With HSE, we obtain for the (0001) surface of Rh3Pt (P63/mmc) (6.6 Å film) (remark: doubtful: it includes the strain energy of another functional's geometry) a surface energy σ of 1.9 J/m^2. Calculations on the (110) face of Y2CuGa intermetallic (No. 225) (12.3 Å thick) with r²SCAN (remark: doubtful) yield an average DOS within approximately ±0.2 eV of the Fermi level of 0.533 states/eV per atom. With HSE12s, we obtain for the (100) surface of Rb2SrSnTe4 (I-42m) (13.0 Å film) a computed energy band gap of 2.1 eV. With GGA-PBEsol, we obtain for the (10-10) face of CaLa2Ag6 intermetallic (No. 191) (7.1 Å thick) a surface energy σ of 1.1 J/m^2.